Simulation summary

Cd₄STe₃ (space group Pm); MACE-MPA-0 (machine-learned potential); energy of formation: -0.39 eV/atom
Ca₂FeI₆ (space group Fm-3m); DFT-PBE (remark: doubtful: it includes the strain energy of another functional's geometry); energy of formation: -0.80 eV/atom